## Al8Ir2Rh (Immm), (001) slab, d_slab = 5.7 Å
r2SCAN meta-GGA results
surface energy γ: 1.8 J/m²

## Ca3Mg2Ag (P4/mmm), (110) surface, 7.9 Å film
PET-OMat-S (machine-learned potential) results
surface energy γ: 0.5 J/m²

## cinnabar-type HgSe (P3221), Nb_Hg defect, sublattice concentration 1/12
r2SCAN+D3(BJ) results
remark: doubtful: the moment doesn't fit the electron count, so bands are partly filled on this k-mesh
net spin magnetisation per cell: 0.556 μB
highest spin moment of any atom: 0.491 μB

## Au2Mg8Pd (Immm), Li_Mg defect (next to 2 Au, 8 Mg and 2 Pd), sublattice concentration 1/32
DFT (PBEsol) results
density of states within about 0.4 eV of the Fermi energy: 0.346 states/eV per atom